formula, case, functional, remark, result
vapor-phase conversion of RuCl4 and AlI3 into RuCl3I and AlClI2 by exchange of ligands, -, CCSD(T)//ωB97X-D3(BJ), not checked against measurements; a ground state's spin is unsure, heat of reaction ΔH at 298 K -57.1 kJ mol⁻¹
vapor-phase conversion of MoF5 and SiH(CH3)3 into MoHF4 and SiF(CH3)3 by exchange of ligands, -, CCSD(T)//ωB97X-D3(BJ), not checked against measurements, heat of reaction ΔH at 298 K -72.0 kJ mol⁻¹
the gas-phase oxygen transfer NbHCp2 + N2O → NbH(O)Cp2 + N2, -, PW6B95-D3(BJ)//ωB97X-D3(BJ), the same calculation in ωB97M-V missed its lab check on transition metals' reaction enthalpies, heat of reaction ΔH at 298 K -401.0 kJ mol⁻¹
gas-phase protolytic ligand exchange between Ga(CH3)3 and (CH3)2NNH2 forming Ga(CH3N(CH3)NH)(CH3)2 and CH4, -, PW6B95-D3(BJ)//ωB97X-D3(BJ), -, heat of reaction ΔH at 298 K -72.1 kJ mol⁻¹
the gas-phase protolysis MoO2(acac)2 + HI → MoO2(acac)I + Hacac, "Hacac: acetylacetone (enol), acac: acetylacetonate", r2SCAN-D4//ωB97X-D3(BJ), the same calculation in ωB97M-V missed its lab check on transition metals' reaction enthalpies, heat of reaction ΔH at 298 K 18.9 kJ mol⁻¹
the gas-phase ligand exchange TaF5 + GeH4 → TaHF4 + GeH3F, -, ωB97M-V//ωB97X-D3(BJ), not checked against measurements, "heat of reaction ΔH at 298 K 115.9 kJ mol⁻¹; ΔrG(100 °C, 1 bar) 106.6 kJ mol⁻¹; ΔrG(200 °C, 1 bar) 103.9 kJ mol⁻¹; ΔrG(300 °C, 1 bar) 101.3 kJ mol⁻¹; ΔrG(400 °C, 1 bar) 98.7 kJ mol⁻¹"
gas-phase protolytic ligand exchange between NbBr5 and CH3CH(CH3)OH forming Nb(CH3CH(CH3)O)Br4 and HBr, -, ωB97M-V//ωB97X-D3(BJ), this method missed its lab check on transition metals' reaction enthalpies, "heat of reaction ΔH at 298 K -55.0 kJ mol⁻¹; ΔrG(100 °C, 1 bar) -46.8 kJ mol⁻¹; ΔrG(200 °C, 1 bar) -44.0 kJ mol⁻¹; ΔrG(300 °C, 1 bar) -41.0 kJ mol⁻¹; ΔrG(400 °C, 1 bar) -38.1 kJ mol⁻¹"
the gas-phase ligand exchange Hf(CH3O)2(CH3)2 + Al(CH3)3 → Hf(CH3O)(CH3)3 + Al(CH3O)(CH3)2, -, PW6B95-D3(BJ)//ωB97X-D3(BJ), not checked against measurements, heat of reaction ΔH at 298 K 49.7 kJ mol⁻¹
vapor-phase conversion of GaF3 and In(CH3)3 into Ga(CH3)F2 and In(CH3)2F by exchange of ligands, -, ωB97M-V//ωB97X-D3(BJ), not checked against measurements, "heat of reaction ΔH at 298 K -62.7 kJ mol⁻¹; ΔrG(100 °C, 1 bar) -65.3 kJ mol⁻¹; ΔrG(200 °C, 1 bar) -66.0 kJ mol⁻¹; ΔrG(300 °C, 1 bar) -66.6 kJ mol⁻¹; ΔrG(400 °C, 1 bar) -67.2 kJ mol⁻¹"
vapor-phase conversion of InF3 and Ga(CH3)3 into In(CH3)F2 and Ga(CH3)2F by exchange of ligands, -, CCSD(T)//ωB97X-D3(BJ), not checked against measurements, heat of reaction ΔH at 298 K -94.2 kJ mol⁻¹
the gas-phase ligand exchange In(C2H5)F2 + Zn(C2H5)2 → In(C2H5)2F + Zn(C2H5)F, -, r2SCAN-D4//ωB97X-D3(BJ), not checked against measurements, heat of reaction ΔH at 298 K -33.6 kJ mol⁻¹
gas-phase formation of In(CH3CH2O)Cl2 and HCl from InCl3 and CH3CH2OH by protonolysis, -, PBE0-D3(BJ)//ωB97X-D3(BJ), -, heat of reaction ΔH at 298 K 79.3 kJ mol⁻¹
formation of Zn(CH3CH)(C2H5) and OH from Zn(C2H5)2 and a free O atom via gas-phase abstraction, -, CCSD(T)//ωB97X-D3(BJ), -, heat of reaction ΔH at 298 K -26.0 kJ mol⁻¹
the gas-phase protolysis Cu(iPr-amd) + H2O2 → Cu(OOH) + HiPr-amd, "HiPr-amd: N,N'-diisopropylacetamidine, iPr-amd: N,N'-diisopropylacetamidinate", r2SCAN-D4//ωB97X-D3(BJ), the same calculation in ωB97M-V missed its lab check on transition metals' reaction enthalpies, heat of reaction ΔH at 298 K 37.0 kJ mol⁻¹
reaction In(CH3)3(g) + Si2Cl6(g) → In(SiCl3)(CH3)2(g) + SiCl3CH3(g), -, PBE0-D3(BJ)//ωB97X-D3(BJ), not checked against measurements, heat of reaction ΔH at 298 K -79.1 kJ mol⁻¹
the gas-phase oxidative addition IrCp + CH3CH2I → Ir(C2H5)CpI, -, ωB97M-V//ωB97X-D3(BJ), this method missed its lab check on transition metals' reaction enthalpies; strong spin-orbit coupling is left out, "heat of reaction ΔH at 298 K -382.6 kJ mol⁻¹; ΔrG(100 °C, 1 bar) -304.6 kJ mol⁻¹; ΔrG(200 °C, 1 bar) -283.6 kJ mol⁻¹; ΔrG(300 °C, 1 bar) -262.6 kJ mol⁻¹; ΔrG(400 °C, 1 bar) -241.9 kJ mol⁻¹"
the gas-phase ligand exchange NbH3F2 + AlH3 → NbH4F + AlH2F, -, PW6B95-D3(BJ)//ωB97X-D3(BJ), not checked against measurements, heat of reaction ΔH at 298 K 42.3 kJ mol⁻¹
gas-phase oxidative addition MoHCp(CO)2 + H2O → MoH2Cp(OH)(CO)2, -, r2SCAN-D4//ωB97X-D3(BJ), the same calculation in ωB97M-V missed its lab check on transition metals' reaction enthalpies, heat of reaction ΔH at 298 K -46.7 kJ mol⁻¹
the gas-phase insertion Ta(CH3)3Cl2 + SiF2 → Ta(SiClF2)(CH3)3Cl, -, PBE0-D3(BJ)//ωB97X-D3(BJ), the same calculation in ωB97M-V missed its lab check on transition metals' reaction enthalpies, heat of reaction ΔH at 298 K -89.2 kJ mol⁻¹
vapor-phase conversion of AlHCl2 and BH3 into AlH2Cl and BH2Cl by exchange of ligands, -, r2SCAN-D4//ωB97X-D3(BJ), not checked against measurements, heat of reaction ΔH at 298 K 58.1 kJ mol⁻¹
gas-phase ligand exchange Ga(CH3)3 + Si(CH3)3(N(CH3)2) → Ga(N(CH3)2)(CH3)2 + Si(CH3)4, -, PBE0-D3(BJ)//ωB97X-D3(BJ), not checked against measurements, heat of reaction ΔH at 298 K -12.5 kJ mol⁻¹
vapor-phase conversion of SiHCl3 and Ga(CH3)3 into SiHCl2CH3 and Ga(CH3)2Cl by exchange of ligands, -, r2SCAN-D4//ωB97X-D3(BJ), not checked against measurements, heat of reaction ΔH at 298 K -73.4 kJ mol⁻¹
the gas-phase protolysis WBr5 + HCl → WBr4Cl + HBr, -, CCSD(T)//ωB97X-D3(BJ), the same calculation in ωB97M-V missed its lab check on transition metals' reaction enthalpies; strong spin-orbit coupling is left out, heat of reaction ΔH at 298 K 4.0 kJ mol⁻¹
gas-phase protolysis Si(CH3)3(N(CH3)2) + CH3CH2OH → Si(CH3)2(N(CH3)2)(OCH2CH3) + CH4, -, PBE0-D3(BJ)//ωB97X-D3(BJ), -, heat of reaction ΔH at 298 K -113.9 kJ mol⁻¹
"ligand swap between SiF4 and Si(CH3)3(N(CH3)2) in the gas phase, forming SiF3N(CH3)2 + SiF(CH3)3", -, PBE0-D3(BJ)//ωB97X-D3(BJ), not checked against measurements, heat of reaction ΔH at 298 K -32.7 kJ mol⁻¹
gas-phase abstraction Al(CH3CH(CH3)O)(CH3)2 + F → Al(CH3CH(CH3)O)(CH2)(CH3) + HF, -, CCSD(T)//ωB97X-D3(BJ), -, heat of reaction ΔH at 298 K -154.4 kJ mol⁻¹
gas-phase oxidative addition Ir(EtCp)(CO) + HCl → IrH(EtCp)Cl(CO), -, PBE0-D3(BJ)//ωB97X-D3(BJ), the same calculation in ωB97M-V missed its lab check on transition metals' reaction enthalpies; strong spin-orbit coupling is left out, heat of reaction ΔH at 298 K -242.9 kJ mol⁻¹
gas-phase protolytic ligand exchange between VCl4 and HN(CH3)2 forming V(N(CH3)2)Cl3 and HCl, -, r2SCAN-D4//ωB97X-D3(BJ), the same calculation in ωB97M-V missed its lab check on transition metals' reaction enthalpies, heat of reaction ΔH at 298 K -12.8 kJ mol⁻¹
reaction ReCl5(g) + SiH4(g) → Re(SiH3)Cl4(g) + HCl(g), -, r2SCAN-D4//ωB97X-D3(BJ), not checked against measurements; strong spin-orbit coupling is left out, heat of reaction ΔH at 298 K 37.2 kJ mol⁻¹
gas-phase protolysis ScCp2Cl + HCl → ScCpCl2 + CpH, -, PW6B95-D3(BJ)//ωB97X-D3(BJ), the same calculation in ωB97M-V missed its lab check on transition metals' reaction enthalpies, heat of reaction ΔH at 298 K 7.1 kJ mol⁻¹
the gas-phase protolysis Ru(CH2CHCH2)2(cod) + HCl → Ru(CH2CHCH2)(cod)Cl + CH3CHCH2, "cod: 1,5-cyclooctadiene", ωB97M-V//ωB97X-D3(BJ), this method missed its lab check on transition metals' reaction enthalpies, "heat of reaction ΔH at 298 K -7.5 kJ mol⁻¹; ΔrG(100 °C, 1 bar) -34.1 kJ mol⁻¹; ΔrG(200 °C, 1 bar) -40.6 kJ mol⁻¹; ΔrG(300 °C, 1 bar) -46.9 kJ mol⁻¹; ΔrG(400 °C, 1 bar) -53.0 kJ mol⁻¹"
vapor-phase conversion of Nb(C2H5)F4 and Zn(C2H5)2 into Nb(C2H5)2F3 and Zn(C2H5)F by exchange of ligands, -, PBE0-D3(BJ)//ωB97X-D3(BJ), not checked against measurements, heat of reaction ΔH at 298 K 42.8 kJ mol⁻¹